[transition-state theory on HSE06-D3(BJ)//r2SCAN+rVV10] a-HfO2 slab with 6.7 surface OH per nm², reaction GaCl3 → GaCl2* + Cl* at a full inhibitor layer of (dimethylamino)trimethylsilane (bound by SiMe3(NMe2) + H* → SiC3H9* + C2H7N; 2.5 per nm²), 1.19 nm² cell, gas at 10 Pa (remark: not checked against measurements; one patch of a glass that a learned potential made; the product can fall back, so it assumes a further step that takes 1 s; with estimated vibrations): lg(r_net / s⁻¹) per site, competing pathways excluded, T = 150 °C = -15.3, lg(r_net / s⁻¹) per site, competing pathways excluded, T = 250 °C = -12.3, lg(r_net / s⁻¹) per site, competing pathways excluded, T = 350 °C = -10.2